First-principles data

LDA predicts that 4L GaS (AbbA/BccB/CbbC/BccB) (sites lettered from the bottom, anions in capitals) (remark: not checked against measurements) has an interlayer distance between the facing atomic planes of layers 1 and 2 from the bottom of 3.014 Å, an interlayer distance between the facing atomic planes of layers 2 and 3 from the bottom of 3.056 Å and an interlayer distance between the facing atomic planes of layers 3 and 4 from the bottom of 3.058 Å.
optB86b-vdW gives a stack of 6 WS2 monolayers in AbA CaC AbA BcB AbA BcB order (sites lettered from the bottom, anions in capitals) (remark: not checked against measurements) an interlayer distance between the facing atomic planes of layers 1 and 2 from the bottom of 3.068 Å, an interlayer distance between the facing atomic planes of layers 2 and 3 from the bottom of 3.066 Å, an interlayer distance between the facing atomic planes of layers 3 and 4 from the bottom of 3.064 Å, an interlayer distance between the facing atomic planes of layers 4 and 5 from the bottom of 3.065 Å and an interlayer distance between the facing atomic planes of layers 5 and 6 from the bottom of 3.068 Å.
r²SCAN+rVV10 gives a 4-layer stack of WSi2N4 in AbBcBbA CaAbAaC AbBcBbA BcCaCcB stacking (sites lettered from the bottom, anions in capitals) an interlayer distance between the facing atomic planes of layers 1 and 2 from the bottom of 2.997 Å, an interlayer distance between the facing atomic planes of layers 2 and 3 from the bottom of 2.993 Å and an interlayer distance between the facing atomic planes of layers 3 and 4 from the bottom of 2.997 Å.
LDA predicts that a 4-layer GaSe slab in the AbbA/BccB/CbbC/BaaB stacking order (sites lettered from the bottom, anions in capitals) (remark: not checked against measurements) has an interlayer distance between the facing atomic planes of layers 1 and 2 from the bottom of 3.096 Å, an interlayer distance between the facing atomic planes of layers 2 and 3 from the bottom of 3.145 Å and an interlayer distance between the facing atomic planes of layers 3 and 4 from the bottom of 3.097 Å.